Simulation summary

Calculations on a free-standing (100) film of 6 cation layers cut from non-polar orthorhombic (Pbcn) Hf0.5Zr0.5O2 (indexed on a 4.9 × 5.7 × 5.2 Å cell, Hf and Zr in alternate planes, with 1 HF taken up on each face per 30 Å² cell) with r2SCAN+rVV10 (remark: not checked against measurements) yield a γ_surf (mean of both faces, relative to the crystal and free HF at 0 K) of 0.78 J m-2, a total energy referenced to the bulk monoclinic (P21/c) crystal and isolated HF molecules at T = 0 K of 373.9 meV per cation and an energy of the uncleaved crystal above the bulk monoclinic phase (space group P21/c) of 131.9 meV per cation.

Calculations on an isolated slab of 4 cation layers cleaved from bulk rutile SnO2 (P42/mnm) along the (110) plane (2×1 slab, both faces treated alike, 1 × (2 N substituting 3 O) per face, per 43 Å² cell) with PBEsol on r2SCAN+rVV10 geometries (remark: not checked against measurements) yield a γ_surf (mean of both faces, relative to the crystal and free NH3 and H2O at 0 K) of 2.30 J m-2, a ΔEf with respect to the bulk rutile (P42/mnm) phase and free NH3 and H2O at 0 K of 770.9 meV per cation, a reaction energy per 3 O replaced by 2 N in the bare film, consuming NH3 and releasing H2O (negative if favorable) of 3.118 eV and a magnitude of the vacuum-level offset between the two faces of 0.00 eV.

Calculations on an isolated GeO2(110) slab of 8 cation planes built from the α-PbO2-like Pbcn phase (indexing cell: 4.3 × 5.3 × 4.8 Å, adsorbates: none) with one-shot HSE06 on r2SCAN+rVV10 orbitals and geometries (remark: not checked against measurements) yield a γ_surf (mean of both faces) of 1.30 J m-2, a relative energy with respect to the bulk rutile phase (P42/mnm) of 280.2 meV per cation and a bulk energy difference ΔE (parent crystal minus P42/mnm rutile) of 115 meV per cation.

Calculations on the (501) cubic nickel surface (Fm-3m) (off-cut from (100), not reconstructed) with RPBE on rescaled PBEsol geometries (remark: not checked against measurements) yield a γ_surf of 2.08 J m-2. Experiment gives Ni (Fm-3m) a mean surface energy of 2.28 J/m² (crystal-vapor).

With LDA on r2SCAN+rVV10 geometries, we obtain for a slab model of the orthorhombic Pca21 ZrO2 (100) surface (free-standing, 6 cation layers) (polar axis [001], no adsorbates) (remark: not checked against measurements; it may have no barrier to the lower form; only metastable) a γ_surf (mean of both faces) of 1.74 J m-2, a relative energy ΔE referenced to monoclinic P21/c bulk of 505.2 meV per cation and a magnitude of the vacuum-level offset between the two faces of 0.00 eV.

With one-shot HSE06 on r2SCAN+rVV10 orbitals and geometries, we obtain for a free-standing (0001) film of 7 cation layers cut from wurtzite (P63mc) GaN (2×2 cell, with 3 × (OH⁻ added on the positive face and H⁺ added on the negative face) per 35 Å² cell) (remark: not checked against measurements) a γ_surf (mean of both faces, relative to the crystal and free H2O at 0 K) of 0.29 J m-2 and a total energy minus the energies of bulk wurtzite (B4, P63mc) and isolated H2O at 0 K of 45.7 meV per cation.

With one-shot HSE06 on r2SCAN+rVV10 orbitals and geometries, we obtain for a vacuum-separated HfO2 (110) slab containing 6 cation planes and constructed from the tetragonal structure (space group P42/nmc) (Miller indices referred to a 3.6 × 3.6 × 5.2 Å cell, 1 NH3 adsorbed per 26 Å² surface cell on each side) (remark: not checked against measurements; it may have no barrier to the lower form; only metastable) a γ_surf (mean of both faces, relative to the crystal and free NH3 at 0 K) of 1.21 J m-2 and a total energy referenced to the bulk monoclinic (P21/c) crystal and isolated NH3 molecules at T = 0 K of 483.9 meV per cation.

With LDA on r2SCAN+rVV10 geometries, we obtain for an unsupported 8-cation-layer slab model of the (01-12) surface of α-Al2O3 (corundum, R-3c) (indexed using lattice constants 4.8 × 4.8 × 13.0 Å, O-to-N exchange, 1 × (3 O out, 2 N in) per face per lateral cell of 24 Å²) (remark: not checked against measurements) a γ_surf (mean of both faces, relative to the crystal and free NH3 and H2O at 0 K) of 6.34 J m-2, an E_rel (ref. bulk α corundum R-3c + free NH3 + free H2O, T = 0 K) of 1201.9 meV per cation, a reaction energy per 3 O replaced by 2 N in the bare film, consuming NH3 and releasing H2O (negative if favorable) of 6.530 eV and a magnitude of the vacuum-level offset between the two faces of 0.00 eV.

With RPBE on rescaled PBEsol geometries, we obtain for the (5 -1 1) surface plane of cubic platinum (Fm-3m) (off-cut from (100), not reconstructed) (remark: not checked against measurements) a γ_surf of 1.54 J m-2.

With LDA on r2SCAN+rVV10 geometries, we obtain for a free-standing 4-cation-layer (0001) slab of hexagonal P-3m1 La2O3 (p(2×2), 2 peroxide-forming O adatoms on each face per 53 Å² cell, hkl on a = 3.9, b = 3.9, c = 6.1 Å) (remark: not checked against measurements) a γ_surf (mean of both faces, relative to the crystal and free O2 at 0 K) of 0.73 J m-2, an energy with respect to hexagonal bulk (P-3m1) and isolated O2 molecules at 0 K of 303.6 meV per cation, an adsorption energy per O atom as peroxide, relative to the bare film and O2 (negative if favorable) of -0.397 eV and a magnitude of the vacuum-level offset between the two faces of 0.00 eV.

Calculations on a free-standing (111) film of 5 cation layers cut from cubic (fluorite, Fm-3m) CeO2 (with 3 × (O replaced by NH) on each face per 51 Å² cell) with PBEsol on r2SCAN+rVV10 geometries (remark: not checked against measurements) yield a γ_surf (mean of both faces, relative to the crystal and free NH3 and H2O at 0 K) of 2.05 J m-2, an energy relative to the bulk cubic (fluorite, Fm-3m) phase and free NH3 and H2O at 0 K of 654.0 meV per cation and an energy per O-to-NH exchange on the clean film by reaction with NH3 and loss of H2O (products minus reactants) of 1.303 eV.

With PBEsol on r2SCAN+rVV10 geometries, we obtain for a free-standing ZnO (100) thin film of 6 cation layers (body-centred tetragonal, P42/mnm) (planes indexed in a 5.5 × 5.5 × 3.3 Å lattice, (2×1) surface mesh, loading of 2 H2O/36 Å² on each face) (remark: the same calculation in r2SCAN+rVV10 missed its lab check) a γ_surf (mean of both faces, relative to the crystal and free H2O at 0 K) of -0.20 J m-2 and a total-energy change on adsorption per H2O added to the pristine slab (negative if stabilizing) of -0.979 eV.

With RPBE on rescaled PBEsol geometries, we obtain for the (112) cubic titanium(III) nitride surface (Fm-3m) (unreconstructed step, vicinal (111) with Ti-terminated terraces, lowest-energy edge in PBEsol at midway chemical potentials, least-coordinated atom N (3 neighbours), 1.3 extra N atoms per period compared with bulk and terraces) (remark: not checked against measurements; a single point with large forces left, so relaxing it would change the energy) a γ_surf (chemical potentials midway between the pure elements' limits) of 2.43 J m-2.